crystal	space group	method	refractive index extrapolated to infinite wavelength	high-frequency dielectric constant	refractive index at 589 nm	zero-frequency electronic birefringence Δn(0)	birefringence (λ = 589 nm)	Abbe value
Ba2As6O11	P1	r2SCAN shifted to the HSE06 gap	1.91	3.66	1.96	0.085	0.094	28